the intermediate in the aqueous cleavage of the Si-N bond of Si(OH)3-NH2 (a cluster model of silicon nitride) by F⁻ (no further explicit waters, etchant at 1 mol/L, associative path; at this point: adduct) was studied in B3LYP-D4/C-PCM, where its Si-N distance (bond to the leaving group) equals 2.049 Å, its Si-F distance (new bond) equals 1.758 Å and its angle between the new bond and the bond to the leaving group equals 169 degrees.